Simulation summary

GaMnGe in P4/nmm, Hf_Mn, 1 in 8 by GGA-PBEsol → substitution energy 0.13 eV
RhNbZr₂ in P4/mmm by r2SCAN-L → density of states within about 0.4 eV of the Fermi energy 1.006 states/eV per atom
(100) SnAg₃Ba surface in I4mm, 7.4 Å film by mTASK → density of states within about 0.2 eV of the Fermi energy 0.481 states/eV per atom
CuAgPt₂Sc₄ in R-3m, V_Sc⁰ (next to 3 Ag, 1 Cu, 4 Pt and 6 Sc), 32-atom cell by HSE → density of states within about 0.4 eV of the Fermi energy 0.542 states/eV per atom